DFT results

1. the first intermediate in the aqueous cleavage of the Si-H bond of Si(OSiH3)3-H (a cluster model of silicon's native oxide) by H2F3⁻, 3 further explicit waters, etchant at 1 mol/L, associative path; at this point: adduct: ωB97M-V/SMD//B3LYP-D4 Si(central)–H(leaving) Wiberg index 0.82, central Si atomic charge (IAO) 1.64 e, intrinsic atomic orbital (IAO) charge of the departing hydrogen -0.22 e, Si-F Wiberg bond order (new bond) 0.43
2. the second transition state in the aqueous cleavage of the Si-H bond of Si(OH)-H on an edge of a ten-atom cage cut from silicon and capped with H, as on a (100) face (a cluster model of silicon) by OH⁻, 3 further explicit waters, etchant at 1 mol/L, associative path; at this point: Si-H breaks and 2 H transfers: ωB97M-V/SMD//B3LYP-D4 Si(central)–H(leaving) Wiberg index 0.13, central Si atomic charge (IAO) 1.07 e, intrinsic atomic orbital (IAO) charge of the departing hydrogen -0.42 e
3. first transition state in the aqueous oxidation of the Si-H bond of SiH-H on an edge of a ten-atom cage cut from silicon and capped with H, as on a (100) face (a cluster model of silicon) by HO2⁻, 3 further explicit waters, etchant at 1 mol/L, multistep oxidation; at this point: Si-O forms: ωB97M-V/SMD//B3LYP-D4 Si(central)–H(leaving) Wiberg index 0.95, central Si atomic charge (IAO) 0.34 e, intrinsic atomic orbital (IAO) charge of the departing hydrogen -0.12 e, Wiberg bond order of the Si–O bond being formed 0.11
4. third transition state in the aqueous oxidation of the Si-H bond of SiH2F-H by H2O2, 3 further explicit waters, etchant at 1 mol/L, multistep oxidation; at this point: Si-O forms, H-O forms, Si-H breaks and O-O breaks: ωB97M-V/SMD//B3LYP-D4 Si(central)–H(leaving) Wiberg index 0.63, central Si atomic charge (IAO) 1.20 e, intrinsic atomic orbital (IAO) charge of the departing hydrogen -0.13 e, Wiberg bond order of the Si–O bond being formed 0.06
5. the second transition state in the aqueous oxidation of the Si-H bond of Si(SiH3)3-H (a cluster model of silicon) by H2O2 with F⁻, 3 further explicit waters, etchant at 1 mol/L, its parts already together, multistep oxidation; at this point: H-O forms, Si-H breaks, O-O breaks and H transfer: ωB97M-V/SMD//B3LYP-D4 Si(central)–H(leaving) Wiberg index 0.55, central Si atomic charge (IAO) 0.38 e, intrinsic atomic orbital (IAO) charge of the departing hydrogen -0.21 e
6. first intermediate in the aqueous cleavage of the Si-H bond of SiH-H on an edge of a ten-atom cage cut from silicon and capped with H, as on a (100) face (a cluster model of silicon) by OH⁻, 3 further explicit waters, etchant at 1 mol/L, associative path; at this point: adduct: ωB97M-V/SMD//B3LYP-D4 Si(central)–H(leaving) Wiberg index 0.91, central Si atomic charge (IAO) 0.70 e, intrinsic atomic orbital (IAO) charge of the departing hydrogen -0.16 e, Si-O Wiberg bond order (new bond) 0.52
7. first transition state in the aqueous oxidation of the Si-H bond of SiH2(SiH3)-H (a cluster model of silicon) by peracetic acid, 3 further explicit waters, etchant at 1 mol/L, multistep oxidation; at this point: Si-O forms: ωB97M-V/SMD//B3LYP-D4 Si(central)–H(leaving) Wiberg index 0.94, central Si atomic charge (IAO) 0.47 e, intrinsic atomic orbital (IAO) charge of the departing hydrogen -0.14 e, Wiberg bond order of the Si–O bond being formed 0.11
8. first transition state in the aqueous cleavage of the Si-H bond of SiH2(SiH3)-H (a cluster model of silicon) by HF2⁻, 3 further explicit waters, etchant at 1 mol/L, associative path; at this point: Si-F forms and 2 H transfers: ωB97M-V/SMD//B3LYP-D4 Si(central)–H(leaving) Wiberg index 0.93, central Si atomic charge (IAO) 0.56 e, intrinsic atomic orbital (IAO) charge of the departing hydrogen -0.16 e, Wiberg bond order of the Si–F bond being formed 0.19
9. first transition state in the aqueous cleavage of the Si-H bond of Si(GeH3)(OH)2-H (a cluster model of SiGe) by OH⁻, 3 further explicit waters, etchant at 1 mol/L, associative path; at this point: Si-O forms: ωB97M-V/SMD//B3LYP-D4 Si(central)–H(leaving) Wiberg index 0.82, central Si atomic charge (IAO) 1.26 e, intrinsic atomic orbital (IAO) charge of the departing hydrogen -0.25 e, Wiberg bond order of the Si–O bond being formed 0.19
10. the intermediate in the aqueous cleavage of the Si-H bond of Si(SiH3)(OH)2-H (a cluster model of silicon) by HF, 3 further explicit waters, etchant at 1 mol/L, associative path; at this point: adduct: ωB97M-V/SMD//B3LYP-D4 Si(central)–H(leaving) Wiberg index 0.85, central Si atomic charge (IAO) 1.28 e, intrinsic atomic orbital (IAO) charge of the departing hydrogen -0.23 e, Si-F Wiberg bond order (new bond) 0.42
11. transition state in the aqueous cleavage of the Si-H bond of Si-H on the dimer of a nine-atom cage cut from Si(100) and capped with H (a cluster model of silicon) by HF, 3 further explicit waters, etchant at 1 mol/L, direct path with no adduct; at this point: Si-F forms, Si-H breaks and 3 H transfers: ωB97M-V/SMD//B3LYP-D4 Si(central)–H(leaving) Wiberg index 0.37, central Si atomic charge (IAO) 0.56 e, intrinsic atomic orbital (IAO) charge of the departing hydrogen -0.29 e, Wiberg bond order of the Si–F bond being formed 0.51
12. the intermediate in the aqueous oxidation of the Si-H bond of SiH2(GeH3)-H (a cluster model of SiGe) by H2O2, 3 further explicit waters, etchant at 1 mol/L, multistep oxidation; at this point: adduct: ωB97M-V/SMD//B3LYP-D4 Si(central)–H(leaving) Wiberg index 0.81, central Si atomic charge (IAO) 0.54 e, intrinsic atomic orbital (IAO) charge of the departing hydrogen -0.26 e, Si-O Wiberg bond order (new bond) 0.28
13. first transition state in the aqueous oxidation of the Si-H bond of Si(OSiH3)3-H (a cluster model of silicon's native oxide) by H2O2 with NH3, 3 further explicit waters, etchant at 1 mol/L, its parts already together, multistep oxidation; at this point: Si-O forms: ωB97M-V/SMD//B3LYP-D4 Si(central)–H(leaving) Wiberg index 0.85, central Si atomic charge (IAO) 1.64 e, intrinsic atomic orbital (IAO) charge of the departing hydrogen -0.19 e, Wiberg bond order of the Si–O bond being formed 0.12
14. intermediate in the aqueous cleavage of the Si-H bond of Si(SiH3)3-H (a cluster model of silicon) by water (helped by ethylenediamine), 3 further explicit waters, etchant at 1 mol/L, associative path; at this point: adduct: ωB97M-V/SMD//B3LYP-D4 Si(central)–H(leaving) Wiberg index 0.88, central Si atomic charge (IAO) 0.41 e, intrinsic atomic orbital (IAO) charge of the departing hydrogen -0.16 e, Si-O Wiberg bond order (new bond) 0.40
15. intermediate in the aqueous cleavage of the Si-H bond of Si(SiH3)(SnH3)(OH)-H (a cluster model of SiGeSn) by HF, 3 further explicit waters, etchant at 1 mol/L, associative path; at this point: adduct: ωB97M-V/SMD//B3LYP-D4 Si(central)–H(leaving) Wiberg index 0.87, central Si atomic charge (IAO) 0.98 e, intrinsic atomic orbital (IAO) charge of the departing hydrogen -0.18 e, Si-F Wiberg bond order (new bond) 0.41
16. second transition state in the aqueous cleavage of the Si-H bond of SiH(GeH3)F-H (a cluster model of SiGe) by HF2⁻, 3 further explicit waters, etchant at 1 mol/L, associative path; at this point: Si-H breaks and H transfer: ωB97M-V/SMD//B3LYP-D4 Si(central)–H(leaving) Wiberg index 0.30, central Si atomic charge (IAO) 1.22 e, intrinsic atomic orbital (IAO) charge of the departing hydrogen -0.27 e
17. intermediate in the aqueous cleavage of the Si-H bond of Si(GeH3)2(SiH3)-H (a cluster model of SiGe) by F⁻, 3 further explicit waters, etchant at 1 mol/L, associative path; at this point: adduct: ωB97M-V/SMD//B3LYP-D4 Si(central)–H(leaving) Wiberg index 0.91, central Si atomic charge (IAO) 0.41 e, intrinsic atomic orbital (IAO) charge of the departing hydrogen -0.14 e, Si-F Wiberg bond order (new bond) 0.27
18. first transition state in the aqueous cleavage of the Si-H bond of Si(OSiH3)3-H (a cluster model of silicon's native oxide) by HF2⁻, 3 further explicit waters, etchant at 1 mol/L, associative path; at this point: Si-F forms and Si-O forms: ωB97M-V/SMD//B3LYP-D4 Si(central)–H(leaving) Wiberg index 0.81, central Si atomic charge (IAO) 1.59 e, intrinsic atomic orbital (IAO) charge of the departing hydrogen -0.25 e
19. second transition state in the aqueous oxidation of the Si-H bond of SiH(GeH3)F-H (a cluster model of SiGe) by H2O2, 3 further explicit waters, etchant at 1 mol/L, multistep oxidation; at this point: H-O forms, Si-H breaks and O-O breaks: ωB97M-V/SMD//B3LYP-D4 Si(central)–H(leaving) Wiberg index 0.64, central Si atomic charge (IAO) 1.08 e, intrinsic atomic orbital (IAO) charge of the departing hydrogen -0.12 e
20. the first transition state in the aqueous cleavage of the Si-H bond of Si(GeH3)2(OH)-H (a cluster model of SiGe) by F⁻, 3 further explicit waters, etchant at 1 mol/L, associative path; at this point: Si-F forms: ωB97M-V/SMD//B3LYP-D4 Si(central)–H(leaving) Wiberg index 0.88, central Si atomic charge (IAO) 0.89 e, intrinsic atomic orbital (IAO) charge of the departing hydrogen -0.18 e, Wiberg bond order of the Si–F bond being formed 0.20
21. second transition state in the aqueous oxidation of the Si-H bond of SiH-H on an edge of a ten-atom cage cut from silicon and capped with H, as on a (100) face (a cluster model of silicon) by H2O2, 3 further explicit waters, etchant at 1 mol/L, multistep oxidation; at this point: H-O forms, Si-H breaks and O-O breaks: ωB97M-V/SMD//B3LYP-D4 Si(central)–H(leaving) Wiberg index 0.70, central Si atomic charge (IAO) 0.55 e, intrinsic atomic orbital (IAO) charge of the departing hydrogen -0.12 e
22. first transition state in the aqueous oxidation of the Si-H bond of Si(SiH3)2(OH)-H (a cluster model of silicon) by H2O2, 3 further explicit waters, etchant at 1 mol/L, multistep oxidation; at this point: Si-O forms and 3 H transfers: ωB97M-V/SMD//B3LYP-D4 Si(central)–H(leaving) Wiberg index 0.75, central Si atomic charge (IAO) 0.77 e, intrinsic atomic orbital (IAO) charge of the departing hydrogen -0.28 e, Wiberg bond order of the Si–O bond being formed 0.40
23. first transition state in the aqueous oxidation of the Si-H bond of Si(OSiH3)2(SiH3)-H (a cluster model of silicon's native oxide) by H2O2, 3 further explicit waters, etchant at 1 mol/L, multistep oxidation; at this point: Si-O forms and H transfer: ωB97M-V/SMD//B3LYP-D4 Si(central)–H(leaving) Wiberg index 0.85, central Si atomic charge (IAO) 1.18 e, intrinsic atomic orbital (IAO) charge of the departing hydrogen -0.20 e, Wiberg bond order of the Si–O bond being formed 0.38
24. first transition state in the aqueous cleavage of the Si-H bond of Si(GeH3)2(OH)-H (a cluster model of SiGe) by HF2⁻, 3 further explicit waters, etchant at 1 mol/L, associative path; at this point: Si-F forms: ωB97M-V/SMD//B3LYP-D4 Si(central)–H(leaving) Wiberg index 0.87, central Si atomic charge (IAO) 0.90 e, intrinsic atomic orbital (IAO) charge of the departing hydrogen -0.19 e, Wiberg bond order of the Si–F bond being formed 0.21